Calculated properties

r²SCAN+U predicts that Cr3Ti4(PO4)6 in P-1 has a largest local spin moment inside an integration sphere of 3.18 μ_B. r2SCAN meta-GGA predicts that BiCm3O3 in C2/m has a largest local spin moment inside an integration sphere of 6.35 μ_B. r2SCAN meta-GGA predicts that thiospinel NiFe2S4 has a largest local spin moment inside an integration sphere of 1.79 μ_B and an energy difference E_non-AM − E_AM between the most stable non-altermagnetic and altermagnetic orders of -13 meV per magnetic atom. r2SCAN meta-GGA gives Sr2AgMoO6 in P21/c a largest local spin moment inside an integration sphere of 0.36 μ_B and an energy difference E_non-AM − E_AM between the most stable non-altermagnetic and altermagnetic orders of -22 meV per magnetic atom. r2SCAN meta-GGA gives WCrP2 in Imm2 a largest local spin moment inside an integration sphere of 2.10 μ_B. r2SCAN meta-GGA predicts that Bi6IrO12 in R-3 has a largest local spin moment inside an integration sphere of 1.01 μ_B. r²SCAN+rVV10 predicts that Rb2Np2SnSe6 in C2/m has a largest local spin moment inside an integration sphere of 3.08 μ_B. r²SCAN+rVV10 predicts that RhF5 in C2/c has a largest local spin moment inside an integration sphere of 0.92 μ_B and an energy difference E_non-AM − E_AM between the most stable non-altermagnetic and altermagnetic orders of -1.5 meV per magnetic atom. r2SCAN meta-GGA predicts that CrHf3S6 in R-3 has a largest local spin moment inside an integration sphere of 3.53 μ_B. r2SCAN meta-GGA gives ZrFe2SiC in Cmcm a largest local spin moment inside an integration sphere of 1.78 μ_B and an energy difference E_non-AM − E_AM between the most stable non-altermagnetic and altermagnetic orders of -62 meV per magnetic atom. r2SCAN meta-GGA predicts that VNiSi in P21/m has a largest local spin moment inside an integration sphere of 1.27 μ_B. r²SCAN+U predicts that HfMoO4 in C2/m has a largest local spin moment inside an integration sphere of 1.15 μ_B. r²SCAN+U predicts that lammerite-beta (Cu3(AsO4)2) in P21/c has a largest local spin moment inside an integration sphere of 0.74 μ_B and an energy difference E_non-AM − E_AM between the most stable non-altermagnetic and altermagnetic orders of -2.2 meV per magnetic atom. r²SCAN+U gives Mn2V3W(PO4)6 in P1 a largest local spin moment inside an integration sphere of 4.32 μ_B. r2SCAN meta-GGA predicts that FeIrSe4 in P21/c has a largest local spin moment inside an integration sphere of 2.97 μ_B, an average spin splitting in the highest 1 eV of occupied states of 0.080 eV, an average spin splitting within 1 eV above the conduction band minimum of 0.069 eV, a maximal spin polarization P of the charge current of 11 % and an energy difference E_non-AM − E_AM between the most stable non-altermagnetic and altermagnetic orders of 8.9 meV per magnetic atom. r2SCAN meta-GGA gives TiCoRuZn in P4mm a largest local spin moment inside an integration sphere of 1.23 μ_B.